compound	symmetry	case	method	thermoelectric power (TEP) at 600 K with doping of 1e+18 per cubic centimetre [uV/K]	thermoelectric power (TEP) at 600 K with doping of 1e+19 per cubic centimetre [uV/K]	thermoelectric power (TEP) at 600 K with doping of 1e+20 per cubic centimetre [uV/K]	thermoelectric power (TEP) at 600 K with doping of 1e+21 per cubic centimetre [uV/K]
K3PtH5	P4/mbm, tetragonal	mobile electrons	HSE06 + SOC	-715	-516	-319	-128